Computed values

HSE06 predicts that a Ru(0001)/a-Al₂O₃/Ru(0001) stack (interface #1) (remark: one small model of the interface; run without spin; this method failed its lab check on electron barriers) has an energy separation of the Fermi level above the oxide valence band maximum of 3.01 eV.

LAK ΔSCF on r2SCAN geometries predicts that a Ga atom (neighbours O at 1.79, 1.89, 1.95, 2.04 and 2.18 Å; nearest metal Ga at 2.96 Å; 2.4 Å from the defect) at interstitial H (charge +1; as a hydroxyl; nearest metals Ga at 2.4 Å, Ga at 2.5 Å, Ga at 2.6 Å, Ga at 2.6 Å and In at 2.7 Å) in a-InGaZnO (In:Ga:Zn = 1:4:1) (remark: not checked against measurements; a learned potential made the glass; without the cell's charged background, about 0.2 eV higher per unit of positive charge) has a Ga 2p BE shift vs. mean Ga BE of the defect-free film of 0.41 eV.

ωB97M-V//ωB97X-D3(BJ) predicts that gaseous Ru(NH3)⁺ (cation of: ammineruthenium) has a lowest-energy spin multiplicity of 4.

B2GP-PLYP-D3(BJ)//ωB97X-D3(BJ) predicts that the ionizing electron–SnCl₃(OH) collision in the gas phase that yields the SnCl₃ cation, a neutral OH fragment and 2 free electrons (remark: not checked against measurements) has a thermodynamic threshold energy at 0 K of 12.25 eV.